Computed values

Calculations on the P_Al defect in AlN (charge +1, spin 1/2, about Cs symmetry, nucleus: Al with 4 N at 1.86 to 1.93 Å, 3.15 Å from the atom with the most spin, mean of 2 alike) with hybrid DFT (HSE06) (remark: this charge is never the stable one; the isotropic part lacks core polarization) yield a ²⁷Al Fermi contact coupling A_iso of 25.3 MHz and an axial part b of the aluminum-27 hyperfine interaction (A∥ = A_iso + 2b) of 1.93 MHz.
Calculations on C on Al's site next to interstitial O in alpha-Al2O3 in R-3c (charge 0, spin 1/2, about C1 symmetry, nucleus: Al with 6 O at 1.82 to 2.05 Å, 1.82 Å from the atom with the most spin) with PBEsol on HSE06 geometries (remark: this charge is never the stable one; the isotropic part lacks core polarization) yield a ²⁷Al Fermi contact coupling A_iso of -12.5 MHz and an axial part b of the aluminum-27 hyperfine interaction (A∥ = A_iso + 2b) of 0.87 MHz.